First-principles data

| compound | symmetry | case | lab value | functional | remark | net spin moment [μB/atom] |
|---|---|---|---|---|---|---|
| FeSb2 | - | (001) film, about 8 Å thick, with Co for the outermost Fe | - | DFT (PBE) | - | 0.3 |
| hexagonal close-packed nickel(0001) surface | - | t_film = 4.0 Å | - | DFT (PBEsol) | - | 0.7 |
| HfCoIrSi2(110) surface | Cmme, #67 | t_film = 4.8 Å | - | DFT (PBEsol) | - | 0.0 |
| Fe3Ni2 | R-3m | (0001) surface, 8.1 Å film | - | DFT (PBEsol) | - | 1.9 |
| L12 CuNi3(111) surface | - | t_film = 6.0 Å | - | DFT (PBE) | doubtful | 0.4 |
| Fe3Al | Fm-3m | - | saturation moment per atom 1.3 μB | DFT (PBE) | - | 1.5 |
| FeCoB(110) surface | Fmmm, #69 | t_film = 3.6 Å | - | DFT (PBE) | - | 1.1 |
| MoCrSi2 | P21 | (001) surface, 4.7 Å film | - | DFT (PBEsol) | doubtful | 0.1 |
| vanadium diselenide | P-3m1, #164 | sheet, 1 monolayer | - | r2SCAN meta-GGA | not the ground state | 0.3 |
| orthorhombic manganese phosphide(001) surface | Pnma, #62 | t_film = 5.8 Å | - | DFT (PBE) | - | 1.0 |
| MnTe | P63/mmc | (11-20) surface, 8.1 Å film | - | DFT-LDA | - | 1.3 |
| Ni2MnGa | - | (100) film, ~8 Å slab cut parallel to the {110} planes of the tetragonal parent structure | - | r2SCAN meta-GGA | - | 1.2 |
| WMn | Cmm2, #35 | - | - | DFT (PBEsol) | - | 0.6 |
| Fe2CoNi | Cm, #8 | - | - | r2SCAN+rVV10 | - | 2.0 |
| VCo2Sn | Fm-3m | (110) surface, 4.2 Å film | - | DFT (PBEsol) | doubtful | 0.0 |
| β-cobalt | - | - | saturation moment per atom 1.75 μB (fcc, 0 K) | PW91 | - | 1.6 |
| MnFeTe2(10-10) surface | P-3m1, #164 | t_film = 3.5 Å | - | AM05 | - | 1.5 |
| Fe3NiB2(110) surface | Fmm2, #42 | t_film = 7.0 Å | - | DFT (PBE) | - | 1.1 |
| ordered CoNiAl0.5In1.5 | I4mm, #107 | - | - | DFT (PBEsol) | - | 0.2 |
| WHfMoReSe8 | Pmm2, #25 | - | - | r2SCAN+rVV10 | - | 0.0 |
| NbMnP(010) surface | Pnma, #62 | t_film = 5.4 Å | - | r2SCAN meta-GGA | - | 1.0 |
| CoNiB | Fmmm | - | - | DFT (PBEsol) | - | 0.2 |
| VNbO4 | Imm2 | - | - | DFT (PBEsol) | - | 0.3 |
| Li2VO3(010) surface | Cc, #9 | t_film = 8.5 Å | - | DFT (PBE) | - | 0.2 |